Computed values

When Ni2La2O3N [Fmmm] is calculated with r²SCAN+rVV10, the net magnetic moment is 0.17 μB per atom.
When Y2In2Se [R-3m] is calculated with HSE06, the density of states within about 0.2 eV of the Fermi level is 0.204 states/eV per atom.
We ran PBEsol on PdCo3Si4 [R3] and found that its volume is 11.4 Å³ per atom.
We ran r2SCAN on Fe2MnMo3W3Nb3 [Imm2] (remark: doubtful) and found that its mean distance from Fe to its 8 nearest neighbours is 2.707 Å.
When Co4GaAl3 [Pmmm] is calculated with r²SCAN+rVV10, the volume is 11.2 Å³ per atom.
When Zn2SnGeN4 [Pc] is calculated with HSE06, the density is 6.337 g/cm³, the mean distance to the nearest neighbour is 1.927 Å, the lattice constant a is 5.326 Å, the lattice constant b is 5.654 Å, the lattice constant c is 8.461 Å and the β of the conventional cell is 128.9 °.
We ran SevenNet-l3i5 (machine-learned potential) on the aluminum hafnium titanium oxide Al4HfTiO10 [Amm2] and found that its highest zone-centre vibration of the computed cell is 847.6 cm⁻¹.
When HfGeO4 [I-4m2] is calculated with PBEsol (remark: doubtful: two programs disagree under PBEsol), the lattice thermal conductivity along the c axis at 300 K is 9.884 W/(m K).